With vdW-DF2, we obtain for PdCuSn2 (space group Fm-3m) a formation energy of 0.04 eV per atom. Calculations on Zr2TiCu (space group P42/mmc) with MS-B86bl (remark: doubtful: it includes the strain energy of another functional's geometry) yield a formation energy of 0.02 eV per atom. Calculations on ordered ZrIn0.5Ga0.5 (space group No. 123) with DFT-PBEsol yield a formation energy of -0.50 eV per atom. With PET-MAD-S 1.6 (machine-learned potential), we obtain for Ba3Ca2As4 (space group No. 12) a formation energy of -1.33 eV per atom. Calculations on La2Ag3Cu (space group No. 8) with DFT-PBEsol yield a formation energy of -0.24 eV per atom. Calculations on Cr4PtGaS8 (space group No. 216) with PET-OMat-S (machine-learned potential) yield a formation energy of -0.63 eV per atom. With r2SCAN+SOC, we obtain for Li2HfZn2In (space group No. 139) a formation energy of -0.19 eV per atom. With revTPSS, we obtain for La4Ag3Zn (space group No. 123) (remark: doubtful: it includes the strain energy of another functional's geometry) a formation energy of -0.20 eV per atom. Calculations on Ga3AlP2As2 (space group R3m) with DFT (LDA) yield a formation energy of -0.41 eV per atom. Calculations on Ba3SrAu2O4Cl2 (space group Cm) with DFT-PBEsol yield a formation energy of -2.12 eV per atom. With hybrid DFT (HSE06), we obtain for BaMg4Ge3 (space group No. 123) (remark: doubtful: it includes the strain energy of another functional's geometry) a formation energy of -0.46 eV per atom. With SOGGA, we obtain for BTeF (space group No. 156) (remark: doubtful: it includes the strain energy of another functional's geometry) a formation energy of -1.00 eV per atom. With DFT-PBEsol, we obtain for BaFeZnF6 (space group No. 149) a formation energy of -2.66 eV per atom. Calculations on SrGe2BrCl5 (space group Cm) with rVV10 (remark: doubtful: the cells may differ in a second way, such as a distortion that only some of them made, so their differences needn't come from the stated change) yield a formation energy of -1.54 eV per atom. With DFT-PBEsol, we obtain for Pb2SnSeTe2 (space group No. 44) a formation energy of -0.39 eV per atom. With PET-OMat-S (machine-learned potential), we obtain for Fe4Al3Si (space group No. 123) a formation energy of -0.39 eV per atom.